Computed values

| Crystal | Symmetry | Method | Volume [Å³/atom] |
|---|---|---|---|
| SiC<sub>2</sub>N<sub>4</sub> | Pn-3m, no. 224 | LDA | 20.8 |